DFT results

AM05 run on Si2GeC2 (Cm) (remark: doubtful: it includes the strain energy of another functional's geometry) finished: energy of formation = 0.12 eV/atom
GW (G₀W₀@PBE) run on GeSiO4 (I41md), neutral point defect Si_{Ge}, 48-atom cell finished: calculated widest gap near the Fermi level = 5.658 eV, calculated gap between filled and empty levels = 5.658 eV
DFT-r2SCAN run on (100) AlGaAu2Ba surface (P4/nmm), 6.9 Å film finished: calculated band gap = 0.00 eV
RS-DDH run on Sn2HfSiO8 (I-4m2), point defect Ga_{Si}, 1 in 4 finished: calculated widest gap near the Fermi level = 3.703 eV, calculated gap between filled and empty levels = 0.836 eV, net spin moment of the cell = 1 μB, largest spin moment on one atom = 0.204 μB